First-principles data

Ni4SiGe3 (No. 6), biaxially strained by -1.6% in the (100) plane
functional: r2SCAN
largest Si–ligand distance in the first coordination shell: 2.405 Å
lattice strain Δd/d0 of the (100) planes: 1.513 %

GeSi7 (Amm2), -1% biaxial strain in the (100) plane
functional: PBEsol
largest Si–ligand distance in the first coordination shell: 2.381 Å

GeSi3 (No. 10), biaxially strained by -1.6% in the (100) plane
functional: r2SCAN
largest Si–ligand distance in the first coordination shell: 2.378 Å
lattice strain Δd/d0 of the (100) planes: 0.658 %

ZrTi3Si4 (Pm), +3% biaxial strain in the (100) plane
functional: PBEsol
largest Si–ligand distance in the first coordination shell: 2.921 Å
lattice strain Δd/d0 of the (100) planes: -1.683 %

Pt3PdGe2Si2 (No. 6), at 4 GPa
functional: r2SCAN
largest Si–ligand distance in the first coordination shell: 2.596 Å
volumetric strain: -2.284 %

SnGe7Si4 (No. 8), biaxially strained by -2.25% in the (010) plane
functional: PBE
largest Si–ligand distance in the first coordination shell: 2.535 Å
lattice strain Δd/d0 of the (010) planes: 1.150 %

PtNiSi2 (No. 26)
functional: LDA
largest Si–ligand distance in the first coordination shell: 2.738 Å

FeB-type TiSi (No. 62), under uniaxial strain of +2% in the [001] direction
functional: r2SCAN
largest Si–ligand distance in the first coordination shell: 2.772 Å
avg. transverse strain εT: -0.416 %

B31 NiSi, at 5 GPa
functional: PBEsol
largest Si–ligand distance in the first coordination shell: 2.636 Å
volumetric strain: -2.578 %

CoRu3Si4 (Pm), at 4 GPa
functional: PBE
largest Si–ligand distance in the first coordination shell: 2.932 Å
volumetric strain: -1.835 %

CoIr2NiSi4 (Pm), -0.5% biaxial strain in the (001) plane
functional: PBE
largest Si–ligand distance in the first coordination shell: 2.745 Å
lattice strain Δd/d0 of the (001) planes: 0.441 %

Ti2NbTaSi4 (No. 47), biaxially strained by -1.6% in the (010) plane
functional: PBE
largest Si–ligand distance in the first coordination shell: 2.993 Å
lattice strain Δd/d0 of the (010) planes: 1.369 %

NbTi2Si6 (No. 21), under uniaxial strain of -1.5% in the [010] direction
functional: PBE
largest Si–ligand distance in the first coordination shell: 3.313 Å
avg. transverse strain εT: 0.182 %

SnGe3Si2N8 (No. 6), under uniaxial strain of +0.8% in the [100] direction
functional: PBEsol
largest Si–ligand distance in the first coordination shell: 1.806 Å
avg. transverse strain εT: -0.317 %

HfPtSi (Pnma), +1.5% uniaxial strain along [001]
functional: PBEsol
largest Si–ligand distance in the first coordination shell: 2.820 Å
avg. transverse strain εT: -0.446 %

CSi2N4 (No. 11), under uniaxial strain of -1% in the [010] direction
functional: PBEsol
largest Si–ligand distance in the first coordination shell: 1.750 Å
avg. transverse strain εT: 0.141 %

SnSi5 (No. 12), biaxially strained by -3% in the (100) plane
functional: LDA
largest Si–ligand distance in the first coordination shell: 2.554 Å
lattice strain Δd/d0 of the (100) planes: 2.300 %

Ti7NiSi8 (No. 8), at 16 GPa
functional: PBE
largest Si–ligand distance in the first coordination shell: 2.707 Å
volumetric strain: -9.045 %

orthorhombic PtSi (No. 62), biaxially strained by -1.2% in the (001) plane
functional: PBE
largest Si–ligand distance in the first coordination shell: 2.854 Å
lattice strain Δd/d0 of the (001) planes: 1.165 %

Si2CO6 (No. 5), under uniaxial strain of +1.2% in the [010] direction
functional: LDA
largest Si–ligand distance in the first coordination shell: 1.639 Å
avg. transverse strain εT: -0.325 %

Tl6SiGeF14 (No. 65), biaxially strained by -1.2% in the (100) plane
functional: r2SCAN
largest Si–ligand distance in the first coordination shell: 1.701 Å
lattice strain Δd/d0 of the (100) planes: 1.149 %

ZrTiSi4 (No. 38), biaxially strained by -3.6% in the (100) plane
functional: LDA
largest Si–ligand distance in the first coordination shell: 3.029 Å
lattice strain Δd/d0 of the (100) planes: 2.181 %

SnSi3O8 (No. 65), under uniaxial strain of -1.2% in the [100] direction
functional: PBEsol
largest Si–ligand distance in the first coordination shell: 1.894 Å
avg. transverse strain εT: 0.190 %

SnSiO4 (C2221)
functional: PBE
largest Si–ligand distance in the first coordination shell: 1.643 Å

GeSi3O8 (Immm), +2.25% biaxial strain in the (001) plane
functional: PBEsol
largest Si–ligand distance in the first coordination shell: 1.858 Å
lattice strain Δd/d0 of the (001) planes: -0.644 %

HfTiSi4 (No. 38), under uniaxial strain of -1.2% in the [100] direction
functional: PBEsol
largest Si–ligand distance in the first coordination shell: 2.779 Å
avg. transverse strain εT: 0.356 %

PtPdSi2 (No. 11), biaxially strained by -3% in the (001) plane
functional: PBEsol
largest Si–ligand distance in the first coordination shell: 2.725 Å
lattice strain Δd/d0 of the (001) planes: 3.149 %

Rb4Si2GeCS2 (No. 8), under uniaxial strain of +1.6% in the [100] direction
functional: PBE
largest Si–ligand distance in the first coordination shell: 1.816 Å
avg. transverse strain εT: -0.289 %

Sr2PdZnSi6 (No. 8), at 10 GPa
functional: PBE
largest Si–ligand distance in the first coordination shell: 2.467 Å
volumetric strain: -9.820 %

orthorhombic tridymite (SiO2) (C2221), +3% biaxial strain in the (100) plane
functional: PBE
largest Si–ligand distance in the first coordination shell: 1.630 Å

TiV2NbSi8 (No. 25), biaxially strained by -2% in the (001) plane
functional: r2SCAN
largest Si–ligand distance in the first coordination shell: 3.025 Å
lattice strain Δd/d0 of the (001) planes: 1.779 %

Ge3Si11 (No. 44)
functional: PBEsol
largest Si–ligand distance in the first coordination shell: 2.391 Å